Calculated properties

Task: estimate the BLYP result for substitutional Ni on the Tl site (site 1 of 2) in Tl2ScRbCl6 (#146) (1 out of 6).
Answer: net magnetic moment of the simulation cell (spin only) 1 Bohr magnetons and largest atomic spin magnetic moment 0.939 Bohr magnetons

Q: What does PBEsol give for substitutional Lu on the Sc site (site 1 of 3) in Zn4IrSc5 (#123) (1 out of 20)?
A: The substitution energy E_sub is 0.2 eV.

Q: What does PBEsol give for a sheet of GaHgTeI?
A: The calculated max. energy gap near EF is 1.688 eV and the calculated gap between the highest occupied and lowest unoccupied levels is 1.688 eV.

Q: What does PBEsol+DMFT give for Mg2RhAl3 (R-3m)?
A: The largest persistent d-electron local moment in the paramagnet is 0.019 Bohr magnetons and the largest equal-time local magnetic moment of any d shell is 1.049 Bohr magnetons.

Q: What does r2SCAN give for a neutral Pt vacancy defect in NiPtZr2Ge4 (#6) (32-atom cell, μi = μi(pure element)) (remark: doubtful: it includes the strain energy of another functional's geometry)?
A: The energy of formation is 1.8 eV.

Task: estimate the r2SCAN result for AgCuNiSn (Ama2).
Answer: cell parameter a 4.357 angstrom, b-axis lattice constant 8.952 angstrom, unit-cell edge length c 6.174 angstrom, crystal density 9.620 g/cc, average distance from each atom to its closest neighbor 2.593 angstrom and shortest interatomic distance d_min 2.576 angstrom

Q: What does MACE-MPA-0 (machine-learned potential) give for TiHf3Sc6N8 (#8)?
A: The formation enthalpy is -1.7 eV per atom.

Q: What does PBEsol give for GaAl3Rh4Li8 (#215)?
A: The formation enthalpy is -0.4 eV per atom.

Task: estimate the HSE06 result for a neutral Ga vacancy defect (5-fold site) in Ga12FeY4 (#229) (periodic cell with 34 atoms).
Answer: near-Fermi-level density of states (DOS, window half-width ≈ 0.4 eV) 0.264 states/eV per atom, spin polarization around the Fermi energy -6.39 % and largest atomic spin magnetic moment 2.922 Bohr magnetons

Task: estimate the HSE06 result for AlCu2Eu (#12).
Answer: near-Fermi-level density of states (DOS, window half-width ≈ 0.4 eV) 0.427 states/eV per atom, spin polarization around the Fermi energy 3.08 % and largest atomic spin magnetic moment 6.968 Bohr magnetons

Q: What does PBEsol give for the (11-20) surface of BaGaGeH (P3m1) (8.6 Å film)?
A: The surface formation energy is 0.8 J/m².

Q: What does TM give for a (110)-oriented MoNb2Hf surface (#123) (6.8 Å thick film)?
A: The near-Fermi-level density of states (DOS, window half-width ≈ 0.2 eV) is 1.161 states/eV per atom.

Q: What does HSE06 give for a (10-10)-oriented TlBaSb surface (#186) (8.4 Å thick film)?
A: The calculated Eg is 0.6 eV.

Task: estimate the MS-B86bl result for a (001)-oriented CuNbTe2 surface (#11) (13.8 Å thick film).
Answer: near-Fermi-level density of states (DOS, window half-width ≈ 0.2 eV) 0.290 states/eV per atom

Task: estimate the DD-r2SCANH result for substitutional Bi on the Se site (site 3 of 3) in ZnCd5S3Se3 (#146) (1 out of 12) (remark: doubtful).
Answer: calculated max. energy gap near EF 0.939 eV and calculated gap between the highest occupied and lowest unoccupied levels 0.939 eV

Q: What does HSE06 give for the neutral C interstitial in CuAgZr (#187) (36-atom cell, μi = μi(pure element)) (remark: doubtful: it includes the strain energy of another functional's geometry)?
A: The energy of formation is 1.5 eV.